## monoclinic hafnium oxide (No. 14), substitutional P impurity at the Hf site, net spin 0 μB at charge +1 and 1 μB at charge 0, in a metastable form at charge 0
r2SCAN meta-GGA results
remark: one charge is never the lowest (negative U); the host also self-traps holes; such barriers missed their lab check, and real ones can be far lower
ΔE<sub>b</sub> for hole capture, q = 0 (classical, from potential energy curves along the configuration coordinate): 2.16 eV

## InGaZnO<sub>4</sub> (IGZO) (No. 10), vacancy on the Zn sublattice, with its cations ordered, net spin 1 μB at charge -1 and 0 μB at charge -2
DD-r2SCAN results
remark: one charge is never the lowest (negative U); the carrier changes its orbital on the way; such barriers missed their lab check, and real ones can be far lower
classical electron capture barrier at charge -1 from the configuration coordinate diagram: 0.22 eV
electron capture barrier from Marcus theory (initial charge state -1): 0.30 eV
nonradiative hole capture barrier in the Marcus approximation, charge state -2 before capture: 0.09 eV